When SiBrN(CH3)2(ads) on the mixed Mo–Si termination of tetragonal MoSi2(110) is calculated with rev-vdW-DF2, the Bader charge on the adsorbate (net) is -0.33 e, the Δφ on adsorption at 1.25 nm² per adsorbate is -0.16 eV and the highest-frequency harmonic mode of the adsorbate is 2994 cm-1.

When the reactant complex of the gas-phase reaction Ru(tmm)(CO)2 + SiH(OSiH3)3 → RuH(Si(OSiH3)3)(tmm)(CO)2 (singlet; second reactant: a molecular model of a hydride; surface modeled: silica; tmm: trimethylenemethane) is calculated with ωB97X-D3(BJ), the Mayer bond order (MBO) of the additional C–Si bond linking the reactants is 0.13 and the overall charge on the first reactant's atoms by Hirshfeld (stockholder) partitioning is 0.16 e.

We ran DFT-r2SCAN on an O atom (bonded to 3 Ga; 3.54 Å from the defect) at an O vacancy (charge +2; the missing O was bonded to 1 In, 1 Ga and 1 Zn; nearest metals In at 2.8 Å, Zn at 2.9 Å, Ga at 3.1 Å, In at 3.3 Å and Ga at 3.5 Å) in amorphous In-Ga-Zn oxide (In:Ga:Zn = 2:3:1) (remark: not checked against measurements; a learned potential made the glass; includes a lasting rearrangement of the glass; without the cell's charged background, about 0.2 eV higher per unit of positive charge; with the core hole its sign may differ) and found that its initial-state O 1s core-level binding energy shift relative to the O average in the defect-free film is 0.45 eV and its initial-state contribution to the O 1s binding energy shift, referenced to the same atom with no defect present is 0.49 eV.

We ran r²SCAN ΔSCF on r²SCAN+rVV10 geometries on a C atom (in a molecule with no bond to the surface; bonded to 3 H and C; one of 3 alike) of intact adsorbed tBuCOOH on amorphous SiO2 surface at a coverage of 4.1 OH per nm² (at a coverage of 0.69/nm²) (remark: not checked against measurements; one small patch, and a learned potential made the glass; the surface is metastable, as it has a lower form) and found that its core-level C 1s binding-energy shift (relative to C bonded to 3 H and C in gaseous tBuCOOH) is -0.58 eV, its initial-state part of the C 1s shift (relative to C bonded to 3 H and C in gaseous tBuCOOH) is 0.09 eV and its final-state (screening) part of the C 1s shift (relative to C bonded to 3 H and C in gaseous tBuCOOH) is -0.67 eV.

When the reaction Sc(CH3)Cl2* → ScCl2* + CH3* on Al/Sc-terminated Al3Sc(111) is calculated with harmonic transition-state theory on optB88-vdW//rev-vdW-DF2 (remark: the same calculation in rev-vdW-DF2 missed its lab check on barriers), the log10 k_f(200 °C) in s⁻¹ is 6.7, the log10 k_f(300 °C) in s⁻¹ is 7.8, the log10 k_f(400 °C) in s⁻¹ is 8.6 and the log10 of the site-normalized backward rate constant in s⁻¹ at unit coverages, 300 °C is 9.3.

When the gas-phase dissociative ionization e⁻ + WOF4(NHMe2) → WOF3(NHMe2)⁺ + F + 2 e⁻ is calculated with r²SCAN-D4//ωB97X-D3(BJ) (remark: not checked against measurements), the 0 K thermochemical threshold energy is 12.16 eV.

When an O atom (neighbours In at 2.15 Å (which has 3 O), In at 2.17 Å (5 O), In at 2.19 Å (5 O), In at 2.37 Å (6 O); 2.45 Å from the defect) at an O vacancy (charge 0; the missing O was bonded to 3 In; nearest metals In at 1.5 Å, In at 1.9 Å, In at 2.6 Å, In at 3.0 Å and In at 3.5 Å) in amorphous In-Ga-Zn oxide (In:Ga:Zn = 10:1:1) is calculated with LAK with a full core hole on r²SCAN geometries (remark: such values missed their lab check; a learned potential made the glass), the chemical shift of the O K absorption edge onset vs. the same atom with the defect absent is -0.29 eV and the shift of the intensity-weighted mean energy of the O K-edge absorption vs. the same atom with the defect absent is -0.60 eV.

We ran DFT-r2SCAN on a gold interstitial defect in monoclinic hafnium dioxide (space group P2_1/c) (defect charge of +1) (remark: such values missed their lab check) and found that its initial-state shift in O 1s core-electron binding energy (ΔCEBE) from its perfect-crystal value, for a single atom 3.1 Å from the defect center is 0.33 eV, its initial-state shift in O 1s core-electron binding energy (ΔCEBE) from its perfect-crystal value, for a single atom 3.2 Å from the defect center is 0.27 eV, its initial-state shift in O 1s core-electron binding energy (ΔCEBE) from its perfect-crystal value, for a single atom 4.3 Å from the defect center is 0.37 eV and its initial-state shift in O 1s core-electron binding energy (ΔCEBE) from its perfect-crystal value, for a single atom 4.5 Å from the defect center is 0.37 eV.

We ran r²SCAN + transition-state theory on interstitial H in amorphous In-Ga-Zn-O with an In:Ga:Zn atomic ratio of 1:1:2 (model 7 (162 atoms/cell)) (remark: a learned potential made the glass; the activation energy is too high, to judge by measurements; corrected for the glass's own relaxation) and found that its lg(D / cm² s⁻¹) at 100 °C for q = +1 is -17.7, its lg(D / cm² s⁻¹) at 200 °C for q = +1 is -14.1, its lg(D / cm² s⁻¹) at 300 °C for q = +1 is -11.8 and its lg(D / cm² s⁻¹) at 400 °C for q = +1 is -10.2.

We ran r²SCAN+rVV10//rev-vdW-DF2 on the surface reaction AlH2(N(CH3)3)(ads) → AlH2(ads) + N(CH3)3(ads) on Ni(111) (remark: the same calculation in rev-vdW-DF2 missed its lab check; only an estimate, as no saddle converged; a reactant or product has no intact minimum; further bonds break past the saddle) and found that its reaction barrier measured from the adsorbed reactant is 1.08 eV.

We ran harmonic transition-state theory on rev-vdW-DF2 on scission of surface-bound Al(CH3)F into surface-bound AlF and CH3 on Mo(321) (remark: this method missed its lab check on barriers) and found that its log10 k_f(200 °C) in s⁻¹ is 12.1, its log10 k_f(300 °C) in s⁻¹ is 12.2, its log10 k_f(400 °C) in s⁻¹ is 12.2 and its log10 of the site-normalized backward rate constant in s⁻¹ at unit coverages, 300 °C is 6.7.

We ran HISS on interstitial O in amorphous In-Ga-Zn-O with an In:Ga:Zn atomic ratio of 2:1:1 (peroxide dumbbell when relaxed at charge 0, O–In bonds of 2.25/2.34 Å at one end and 2.23/2.29/2.30 Å at the other) (remark: a learned potential made the glass; not checked against measurements, and a related check on crystals missed; a single hole may be bound too weakly; one site in one model; a lower form of another sort isn't counted) and found that its effective electron–electron correlation energy U is -0.83 eV.

When the CO adsorption complex on OH-covered amorphous Al2O3, with 7.2 OH groups/nm² (molecular adsorbate, areal density 0.90 nm⁻²) is calculated with r²SCAN+rVV10 (remark: not checked against measurements; one small patch, and a learned potential made the glass; the surface is metastable, as it has a lower form), the adsorption energy (negative if bound) is -0.40 eV.

When a pair made of a vacant silicon site and a hydrogen interstitial defect in zinc-blende SiGe (space group F-43m) (alloy with ordered site occupancies, energetically preferred defect structure taken separately for each charge) is calculated with DFT-r2SCAN (remark: not checked against measurements), the ε(0/+) − E_v is 0.00 eV, the pressure coefficient of the energy separation from the VBM up to the (+1/0) level is -19 meV/GPa and the d(E_C − E_T)/dp, +1/0 level is 2 meV/GPa.

When an F atom (bonded to C) of intact adsorbed CF3COOH on bare, unpassivated (100) TiN (at a coverage of 0.86/nm²) is calculated with RPBE ΔSCF on r²SCAN+rVV10 geometries (remark: not checked against measurements; at best metastable, as a reacted form is lower; the hole is probably overscreened in this small cell), the F 1s XPS chemical shift referenced to F bonded to C in the free CF3COOH molecule after addition of the adsorbate-free surface's work function is -2.36 eV.

We ran DD-r²SCAN on a pair made of a substitutional boron atom and a sodium interstitial defect in diamond cubic elemental silicon (minimum-energy configuration at every charge state) and found that its relaxation volume in charge state 0 is -2.0 Å3, its dE_f/dε for biaxial strain in the (001) plane, tension positive, q = 0 is 16 meV/%, its strain derivative of the defect formation energy for uniaxial stress along [110] (tensile strain positive), charge state 0, minimum over defect orientations is -1 meV/% and its strain sensitivity of the defect formation energy under [110] uniaxial tensile stress, signed maximum over orientations (q = 0) is 15 meV/%.